According to DFT-PBEsol, the Pd_{Zr}⁰ defect in HfZr₂Pd (space group P4/mmm) (32-atom cell, from the pure elements) has a defect formation energy of -0.2 eV.

According to DFT-r2SCAN, the V_{Zr}⁰ defect in ZrSnPtS₆ (space group Cm) (36-atom cell, from the pure elements) (remark: doubtful: it includes the strain energy of another functional's geometry) has a defect formation energy of 8.1 eV.

At the r²SCAN+D3(BJ)-ATM+SOC level, the Bᵢ⁰ defect in CaRh₆Ge₃Sb (space group P-6m2) (33-atom cell, from the pure elements) (remark: doubtful: it includes the strain energy of another functional's geometry) shows a defect formation energy of 1.1 eV.

According to DFT-HSE06, the V_{Ni}⁰ defect (4-fold site) in La₂Ni₃Zn₅ (space group P-4m2) (30-atom cell, from the pure elements) (remark: doubtful: it includes the strain energy of another functional's geometry) has a defect formation energy of 0.6 eV.